Computed values

Mg3Au (P63/mmc), (0001) surface, 8.6 Å film
functional: GGA-PBE
theoretical band gap: 0.00 eV

InGaN2, (11-20) film, about 8 Å thick (on the ordered crystal's own axes), with Y for the outermost In
functional: HSE06@PBE
theoretical band gap: 2.30 eV

SnGe2Se2Te (P3m1)
functional: HSE06@PBE
theoretical band gap: 0.62 eV

ordered Cs0.5K0.5Br, (11-20) slab, ~7 Å thick, outermost Cs replaced by Na
functional: GGA-PBEsol
theoretical band gap: 3.83 eV